Simulation summary

- Ti6MoSn in Pm-3: MS1 energy of formation -0.1 eV per atom
- tetragonal SrRuIrAs2 in #119: HISS volume 20 Å³ per atom
- Y2CBr2 in R-3m, +1.2% shear strain between [11-20] and [0001]: LDA energy relative to the unstrained cell 0.111 meV/atom, shear stress 0.134 GPa
- tetragonal RbF2 in #139, on the lattice of CsF2: PBEsol lowest optical phonon at the zone centre (negative if imaginary) 57.30 cm⁻¹